r2SCAN+rVV10 gives a top Hf atom (originally bonded to 5 O) carrying 2 Me2amd (the surface has 2 H on its O atoms; Me2amd = N,N'-dimethylacetamidinate) on bare a-HfO2 (1.19 nm² surface cell) (remark: a state may be metastable; one patch of a glass that a learned potential made) a Bader charge of the Hf atom of 2.63 e, a total Bader charge of the ligands of -1.31 e, an outward displacement of the Hf atom of 0.30 Å, a length of the Hf atom's shortest bond to the surface of 1.99 Å and a number of the Hf atom's remaining bonds to the surface of 4.

optB88-vdW//rev-vdW-DF2 gives CH3N(CH3)CH2CH2NCH2 adsorbed on Si-terminated CoSi2(111) (remark: the same calculation in rev-vdW-DF2 missed its lab check) an adsorption energy (negative if bound) of -2.05 eV and a formation energy (against CH4(g), NH3(g) and H2(g)) of 4.07 eV.